DFT results

| compound | space group | system | theory | remark | electron affinity (EA) [eV] | lab value |
|---|---|---|---|---|---|---|
| SnPb₂Mg₃Se₆ | No. 12 | (010)-oriented surface, 12.4-Å-thick slab | r2SCAN meta-GGA | - | 3.26 | - |
| Ag₃PS₄ | No. 31 | (100)-oriented surface, 11.3-Å-thick slab | DFT (PBE) | - | 3.88 | - |
| rock salt AlN | - | (001)-oriented surface, 6.1-Å-thick slab | rSCAN | - | 1.37 | AlN (wurtzite, P63mc): electron affinity 1.9 eV (298 K) |
| Ga4PAs2Sb | Cm | (010) surface, 4.1 Å film | r2SCAN meta-GGA | - | 3.72 | - |
| 4H-GaSe | - | atomically thin sheet, layer count 2 | DFT-LDA | - | 4.16 | GaSe (phase not stated): electron affinity 3.35 eV |
| Ga4P2AsSb | R3m | (11-20) surface, 4.0 Å film | r2SCAN meta-GGA | - | 3.62 | - |
| GaAlInP₃ | No. 156 | (112̄0)-oriented surface, 4.0-Å-thick slab | HSE06 hybrid DFT | - | 3.41 | - |
| WTiO₄ | No. 44 | (100)-oriented surface, 4.0-Å-thick slab | DFT (PBEsol) | - | 4.07 | - |
| InB₃P₂Sb₂ | No. 160 | (112̄0)-oriented surface, 7.4-Å-thick slab | r2SCAN meta-GGA | - | 4.35 | - |
| ordered HfSe₀.₇₅S₁.₂₅ | No. 8 | atomically thin sheet, 1-layer slab | r²SCAN+rVV10 | - | 5.09 | - |
| monoclinic NaOH | - | (010)-oriented surface, 5.1-Å-thick slab | DFT (PBEsol) | - | 1.70 | - |
| pyrite-type HAlO₂ | - | (001)-oriented surface, 9.5-Å-thick slab | HSE06@PBE | - | 2.27 | - |
| GaSb-I | - | (110)-oriented surface, 8.6-Å-thick slab | r2SCAN meta-GGA | - | 3.99 | electron affinity 4.06 eV (single crystal, (110) face, photoelectric threshold minus gap) |
| GaAlNAs | No. 156 | (112̄0)-oriented surface, 10.6-Å-thick slab | DFT (PBEsol) | - | 4.19 | - |
| Janus SnSSe | P3m1 | sheet, 2 layers | DFT-LDA | doubtful | 5.81 | - |
| InSb | - | film with its surfaces parallel to the (110) planes, ca. 12 Å thick, outermost antimony exchanged for bismuth | DFT (PBEsol) | - | 3.72 | - |